Simulation summary

With r²SCAN+rVV10 on rev-vdW-DF2 geometries, we obtain for an ordered monolayer of the phosphonic acid C12H27O3P (R-PO(OH)2 → RPO3* + H2, R = dodecyl) on bare Ni(111) (3.85 molecules per nm², 1 per cell) (remark: not checked against measurements; uncertain by about 0.2 μB) an adsorbate-induced shift in the spin moment of the FM slab of 0.4 μB per molecule.